Calculated properties

* Ga2AsBi (I-42d), (110) surface, 10.6 Å film: EV93 electron affinity 3.4 eV
* BaCu₂HfSe₄ (I222), (100) facet, d_slab = 12.6 Å: DFT (LDA) electron affinity 4.3 eV